Compound & Symmetry & Method & Heat of formation [eV atom⁻¹] \\
\hline
In5N4Sb & I-4 & DFT (r2SCAN) & 0.06 \\
ordered Cd0.5Hg0.5S & Cm, #8 & DFT (LDA) & -0.47 \\
Sr5Sb2OTe & P4/mmm & SevenNet-0 (machine-learned potential) & -1.61 \\
TiNi2P2 & P-3m1, #164 & DFT (PBEsol) & -0.87 \\
Mg4SSeTe2 & P3m1, #156 & MACE-MPA-0 (machine-learned potential) & -1.08 \\
ZnAlBiTe & R3m, #160 & DFT (PBEsol) & -0.13 \\
AgCu2Sn2 & P-6m2, #187 & MS0 & 0.17 \\
SrNiRuSiGe & C2221, #20 & DFT (PBEsol) & -0.59 \\